formula & case & functional & remark & result \\
\hline
a-InGaZnO (In:Ga:Zn = 1:3:6) & O atom (bonded to 2 Ga and 1 Zn; 2.72 Å from the defect) at an O vacancy holding one H (charge -1; as H on metal; the missing O was bonded to 2 Ga and 1 Zn; nearest metals Ga at 1.7 Å, Zn at 1.9 Å, Ga at 2.5 Å, Zn at 3.2 Å and Ga at 3.3 Å) & DFT (r2SCAN) & such values missed their lab check; a learned potential made the glass; it may ionize in a larger cell; metals trap two of the electrons, and in HSE06 such forms are almost never as stable as charge +1 & nuclear quadrupole coupling constant C_Q of ¹⁷O 5.52 MHz; EFG asymmetry parameter η 0.50 \\
a-InGaZnO (In:Ga:Zn = 1:1:2) & O atom (bonded to 1 In and 3 Zn; 3.26 Å from the defect) at an O vacancy with one H 3.1 Å away (charge -1; as H on metal; the missing O was bonded to 1 In, 1 Ga and 2 Zn; the metals nearest to the vacant site are In at 1.7 Å, In at 2.1 Å, Zn at 2.2 Å, Ga at 2.7 Å and Zn at 3.2 Å) & HSE06 on r2SCAN geometries & such values missed their lab check; a learned potential made the glass; metals trap two of the electrons, and in HSE06 such forms are almost never as stable as charge +1; includes a lasting rearrangement of the glass & nuclear quadrupole coupling constant C_Q of ¹⁷O -0.91 MHz \\
amorphous-phase Ga2O3 & O atom (bonded to 3 Ga; 2.77 Å from the defect) at interstitial H (charge -1; as a hydroxyl; nearest metals Ga at 2.4 Å, Ga at 2.6 Å, Ga at 3.0 Å, Ga at 3.4 Å and Ga at 3.4 Å) & LAK on r2SCAN geometries & such values missed their lab check; a learned potential made the glass; metals trap two of the electrons; includes a lasting rearrangement of the glass & nuclear quadrupole coupling constant C_Q of ¹⁷O 4.54 MHz \\
a-InGaZnO (In:Ga:Zn = 2:1:3) & O atom (neighbours Ga at 1.84 Å (which has 4 O), Ga at 1.86 Å (5 O), Zn at 1.92 Å (3 O); 2.78 Å from the defect) at interstitial H (charge -1; as H on metal; nearest metals Zn at 1.6 Å, Zn at 1.7 Å, Ga at 2.5 Å, Zn at 2.5 Å and Ga at 3.0 Å) & DFT (r2SCAN) & such values missed their lab check; a learned potential made the glass; usually not the lowest form at this charge & nuclear quadrupole coupling constant C_Q of ¹⁷O -4.53 MHz; EFG asymmetry parameter η 0.62 \\
amorphous In-Zn-O with In:Zn = 1:2 & O atom (bonded to 1 In and 3 Zn; 3.23 Å from the defect) at an O vacancy (charge 0; the missing O was bonded to 1 In and 3 Zn; nearest metals Zn at 1.5 Å, Zn at 1.7 Å, Zn at 1.8 Å, In at 2.8 Å and In at 2.9 Å) & LAK on r2SCAN geometries & such values missed their lab check; a learned potential made the glass & nuclear quadrupole coupling constant C_Q of ¹⁷O 2.49 MHz \\
amorphous In-Ga-O with In:Ga = 1:1 & O atom (neighbours Ga at 1.85 Å (which has 5 O), Ga at 1.90 Å (6 O), Ga at 1.95 Å (5 O); 3.39 Å from the defect) at an O vacancy holding one H (charge +1; as H on metal; the missing O was bonded to 1 In and 2 Ga; nearest metals Ga at 1.9 Å, In at 2.3 Å, Ga at 2.8 Å, In at 3.5 Å and In at 3.6 Å) & LAK on r2SCAN geometries & such values missed their lab check; a learned potential made the glass & nuclear quadrupole coupling constant C_Q of ¹⁷O 4.30 MHz; EFG asymmetry parameter η 0.51 \\
amorphous Ga-Zn oxide (Ga:Zn = 1:2) & O atom (bonded to 1 Ga and 3 Zn; 3.96 Å from the defect) at interstitial H (charge +1; as a hydroxyl; nearest metals Ga at 2.4 Å, Zn at 2.4 Å, Zn at 2.5 Å, Zn at 2.9 Å and Zn at 3.0 Å) & LAK on r2SCAN geometries & such values missed their lab check; a learned potential made the glass; includes a lasting rearrangement of the glass; the sign means little, as η is near 1 & nuclear quadrupole coupling constant C_Q of ¹⁷O 2.71 MHz \\
amorphous In-Ga-O with In:Ga = 1:5 & O atom (bonded to 1 In and 2 Ga; 3.01 Å from the defect) at interstitial H (charge -1; as H on metal; nearest metals Ga at 1.6 Å, Ga at 1.9 Å, Ga at 2.6 Å, Ga at 2.9 Å and Ga at 3.0 Å) & LAK on r2SCAN geometries & such values missed their lab check; a learned potential made the glass; usually not the lowest form at this charge & nuclear quadrupole coupling constant C_Q of ¹⁷O 5.83 MHz \\
a-InGaZnO (In:Ga:Zn = 1:4:1) & O atom (bonded to 1 In and 2 Ga; 2.53 Å from the defect) at an O vacancy (charge +2; the missing O was bonded to 2 Ga and 1 Zn; nearest metals Ga at 1.6 Å, Ga at 2.4 Å, Zn at 2.7 Å, Ga at 3.0 Å and Ga at 3.5 Å) & LAK on r2SCAN geometries & such values missed their lab check; a learned potential made the glass; includes a lasting rearrangement of the glass & nuclear quadrupole coupling constant C_Q of ¹⁷O 3.70 MHz \\
amorphous In-Zn-O with In:Zn = 1:1 & O atom (bonded to 2 In and 1 Zn; 2.79 Å from the defect) at an O vacancy holding two H (charge 0; as two H on metals; the missing O was bonded to 3 In; nearest metals In at 1.9 Å, In at 2.3 Å, In at 2.4 Å, Zn at 3.2 Å and Zn at 3.3 Å) & HSE06 on r2SCAN geometries & such values missed their lab check; a learned potential made the glass; includes a lasting rearrangement of the glass & nuclear quadrupole coupling constant C_Q of ¹⁷O 5.49 MHz \\
a-InGaZnO (In:Ga:Zn = 2:3:1) & O atom (bonded to 1 In and 2 Ga at 1.82 to 2.27 Å), defect-free, melt-quenched sample 6 & HSE06 on r2SCAN geometries & such values missed their lab check; a learned potential made the glass & nuclear quadrupole coupling constant C_Q of ¹⁷O -4.34 MHz \\
amorphous Ga-Zn-O with Ga:Zn = 2:1 & O atom (bonded to 1 Ga and 2 Zn; 3.45 Å from the defect) at an O vacancy (charge 0; the missing O was bonded to 2 Ga and 1 Zn; nearest metals Ga at 1.5 Å, Ga at 1.7 Å, Zn at 2.6 Å, Zn at 3.2 Å and Ga at 3.6 Å) & HSE06 on r2SCAN geometries & such values missed their lab check; a learned potential made the glass & nuclear quadrupole coupling constant C_Q of ¹⁷O 5.12 MHz \\
a-InGaZnO (In:Ga:Zn = 2:1:1) & O atom (bonded to 1 Ga and 3 Zn; 2.64 Å from the defect) at an O vacancy with one H 2.1 Å away (charge -1; as H on metal; the missing O was bonded to 2 Ga and 1 Zn; the metals nearest to the vacant site are Ga at 1.6 Å, Zn at 1.9 Å, Ga at 1.9 Å, Ga at 2.7 Å and Zn at 3.4 Å) & HSE06 on r2SCAN geometries & such values missed their lab check; a learned potential made the glass; it may ionize in a larger cell; metals trap two of the electrons, and in HSE06 such forms are almost never as stable as charge +1 & nuclear quadrupole coupling constant C_Q of ¹⁷O -2.65 MHz \\
amorphous In-Zn oxide (In:Zn = 1:5) & O atom (bonded to 2 In and 2 Zn; 2.89 Å from the defect) at an O vacancy holding two H (charge +2; as one H on metal and a hydroxyl; the missing O was bonded to 2 In and 2 Zn; nearest metals Zn at 1.8 Å, In at 2.4 Å, In at 2.4 Å, Zn at 2.8 Å and Zn at 3.6 Å) & DFT (r2SCAN) & such values missed their lab check; a learned potential made the glass & nuclear quadrupole coupling constant C_Q of ¹⁷O 2.34 MHz; EFG asymmetry parameter η 0.40 \\
amorphous In-Zn-O with In:Zn = 5:1 & O atom (bonded to 2 In and 1 Zn; to 2 In and 2 Zn without the defect; 2.63 Å from the defect) at an O vacancy holding two H (charge +2; as one H on metal and a hydroxyl; the missing O was bonded to 3 In; nearest metals In at 2.0 Å, In at 2.3 Å, In at 2.7 Å, Zn at 2.8 Å and In at 3.5 Å) & HSE06 on r2SCAN geometries & such values missed their lab check; a learned potential made the glass; the sign means little, as η is near 1 & nuclear quadrupole coupling constant C_Q of ¹⁷O 1.97 MHz \\
amorphous In-Ga-Zn oxide (In:Ga:Zn = 10:1:1) & O atom (bonded to 4 In; 3.54 Å from the defect) at an O vacancy holding two H (charge +2; as one H on metal and a hydroxyl; the missing O was bonded to 2 In and 1 Ga; nearest metals Ga at 1.8 Å, In at 2.0 Å, In at 2.3 Å, In at 3.2 Å and In at 3.5 Å) & HSE06 on r2SCAN geometries & such values missed their lab check; a learned potential made the glass & nuclear quadrupole coupling constant C_Q of ¹⁷O 2.36 MHz \\
amorphous-phase In2O3 & O atom (bonded to 3 In; 2.32 Å from the defect) at an O vacancy holding two H (charge +2; as one H on metal and a hydroxyl; the missing O was bonded to 4 In; nearest metals In at 2.1 Å, In at 2.1 Å, In at 2.4 Å, In at 2.6 Å and In at 3.5 Å) & LAK on r2SCAN geometries & such values missed their lab check; a learned potential made the glass & nuclear quadrupole coupling constant C_Q of ¹⁷O 4.95 MHz \\
amorphous In-Ga-Zn oxide (In:Ga:Zn = 5:1:6) & O atom (bonded to 2 In and 1 Ga; 3.83 Å from the defect) at an O vacancy holding one H (charge -1; as H on metal; the missing O was bonded to 2 In and 2 Zn; nearest metals Zn at 2.0 Å, In at 2.0 Å, Zn at 2.2 Å, In at 2.4 Å and Zn at 3.1 Å) & HSE06 on r2SCAN geometries & such values missed their lab check; a learned potential made the glass; it may ionize in a larger cell; metals trap two of the electrons, and in HSE06 such forms are almost never as stable as charge +1 & nuclear quadrupole coupling constant C_Q of ¹⁷O 4.85 MHz \\
amorphous In-Ga oxide (In:Ga = 1:2) & O atom (bonded to 2 In and 1 Ga; 3.44 Å from the defect) at an O vacancy (charge 0; the missing O was bonded to 1 In and 2 Ga; nearest metals Ga at 1.5 Å, In at 1.9 Å, Ga at 2.4 Å, In at 3.2 Å and Ga at 3.6 Å) & HSE06 on r2SCAN geometries & such values missed their lab check; a learned potential made the glass & nuclear quadrupole coupling constant C_Q of ¹⁷O 5.46 MHz \\
amorphous In-Zn-O with In:Zn = 2:1 & O atom (bonded to 3 In; to 4 In without the defect; 2.29 Å from the defect) at an O vacancy holding two H (charge 0; as two H on metals; the missing O was bonded to 3 In and 1 Zn; nearest metals In at 2.0 Å, In at 2.1 Å, In at 2.4 Å, Zn at 2.7 Å and In at 3.3 Å) & HSE06 on r2SCAN geometries & such values missed their lab check; a learned potential made the glass & nuclear quadrupole coupling constant C_Q of ¹⁷O 3.48 MHz \\
amorphous In-Ga-O with In:Ga = 2:1 & O atom (bonded to 3 Ga; 2.49 Å from the defect) at an O vacancy holding one H (charge +1; as H on metal; the missing O was bonded to 2 In and 1 Ga; nearest metals Ga at 1.9 Å, In at 2.1 Å, In at 2.4 Å, Ga at 3.0 Å and In at 3.1 Å) & HSE06 on r2SCAN geometries & such values missed their lab check; a learned potential made the glass & nuclear quadrupole coupling constant C_Q of ¹⁷O 5.78 MHz \\
amorphous In-Zn oxide (In:Zn = 1:3) & O atom (bonded to 2 In and 2 Zn at 1.99 to 2.43 Å), defect-free, quenched sample 5 & DFT (r2SCAN) & such values missed their lab check; a learned potential made the glass & nuclear quadrupole coupling constant C_Q of ¹⁷O -1.96 MHz; EFG asymmetry parameter η 0.58 \\
amorphous Ga-Zn-O with Ga:Zn = 1:5 & O atom (bonded to 1 Ga and 3 Zn; 3.65 Å from the defect) at an O vacancy holding one H (charge +1; as H on metal; the missing O was bonded to 1 Ga and 2 Zn; nearest metals Ga at 1.7 Å, Zn at 1.9 Å, Zn at 2.1 Å, Ga at 3.2 Å and Zn at 3.2 Å) & LAK on r2SCAN geometries & such values missed their lab check; a learned potential made the glass & nuclear quadrupole coupling constant C_Q of ¹⁷O 2.74 MHz \\
a-InGaZnO (In:Ga:Zn = 2:1:2) & O atom (bonded to 3 In and 1 Zn at 1.99 to 2.26 Å), defect-free, melt-quenched sample 6 & DFT (r2SCAN) & such values missed their lab check; a learned potential made the glass & nuclear quadrupole coupling constant C_Q of ¹⁷O -2.40 MHz; EFG asymmetry parameter η 0.61 \\